DFT results

| formula | space group | system | theory | remark | result |
|---|---|---|---|---|---|
| monoclinic ordered AlP0.75As0.25 | Cm | (001) biaxial strain, ε_∥ = +3.6%, ε_⊥ = 0 | PBE+D3 | - | calculated minimum direct band gap 1.713 eV |
| rhombohedral ZnMgNBr | R3m | external pressure of 1.5 GPa | r2SCAN+D3(BJ) | - | ΔV/V_0 -1.817 % |
| cubic TiBaO3 | Pm-3m | (001)-plane biaxial strain: +0.75% | r2SCAN | doubtful | directionally averaged hole effective mass (harmonic mean) 1.137 m_0 |
| orthorhombic Al2GaN3 | Cmc21 | - | PBE | - | atomic volume 11.0 Å^3/atom |
| hexagonal MgNaP | P63mc | (0001) biaxial strain, ε_∥ = +2.25%, ε_⊥ = 0 | PBEsol | - | strain-induced change in total energy 9.415 meV atom⁻¹; mean in-plane stress σ_∥ (positive = tensile) 2.534 GPa |
| trigonal SnPbC2 | P3m1 | - | r2SCAN | - | lowest zone-centre optic mode frequency (negative when imaginary) 54.34 1/cm |
| W2TeSe3 | - | sheet | HSE06 | - | calculated minimum direct band gap 1.918 eV |
| orthorhombic Ge8SiC | Imm2 | - | PBE | - | unit-cell edge length a 3.884 Å; unit cell dimension b 3.888 Å; lattice parameter c 27.66 Å; ρ 4.938 g/cm3; avg. NN distance r_NN 2.360 Å |